With r2SCAN+rVV10, we obtain for the nickel selenide NiSe₂ in P3̄m1 a calculated band-gap energy of 0.0 eV.
Calculations on the titanium gold phosphide TiAuP in P2₁/m (spin-restricted) with r2SCAN+rVV10 yield a calculated band-gap energy of 0.0 eV.
Calculations on Cu₃Si₃B₂ in R3̄m with r²SCAN yield a calculated band-gap energy of 0.0 eV.
Calculations on Sb2B9N9 in P321 with r2SCAN+rVV10 yield a calculated band-gap energy of 1.2 eV.